Calculated properties

[rev-vdW-DF2] substitutional Ta at the Co site 3.8 Å below the Co/Si-terminated CoSi2(110) surface (remark: metastable, as the impurity lies lower away from the site): Ta z-coordinate relative to the top atoms of the clean slab (positive towards vacuum) = -3.21 Å, Ta offset from the lattice site = 0.59 Å, distance from the tantalum atom to its nearest silicon neighbor = 2.53 Å, AIM atomic charge q_Ta = 0.71 e, maximum host-atom displacement = 0.85 Å